| crystal | case | theory | remark | ΔV_vac relative to the unmodified surface, referenced to the bulk-like potential in the slab interior [eV] |
|---|---|---|---|---|
| surface-hydroxylated m-ZrO2(001) having 7.5 bridging hydroxyls (OH) per nm² and then taking up 1.9 HCl/nm² | 1.07 nm^2 surface supercell | RPBE//r²SCAN+rVV10 | - | 0.57 |
| β-Si3N4(0001) with 6.0 OH and 6.0 NH per nm², after replacing 2.0 OH per nm² by Br | 1.50 nm² cell | r²SCAN+rVV10 | the starting surface has a lower form | -0.11 |
| HCl-covered tetragonal SrTiO3(001), SrO-terminated, at 9.9 HCl per nm², starting from the bare surface | 1.21 nm^2 surface supercell | rev-vdW-DF2//r²SCAN+rVV10 | a rebuilt layer, which a real surface needn't reach | 4.14 |
| Cl-adsorbed Si(111) (θ = 11.7 Cl/nm², clean starting surface: 2×2 with adatoms and rest atoms) | 1.53 nm^2 surface supercell | rev-vdW-DF2//r²SCAN+rVV10 | a rebuilt layer, which a real surface needn't reach; r2SCAN+rVV10 missed its lab check on level shifts | 1.06 |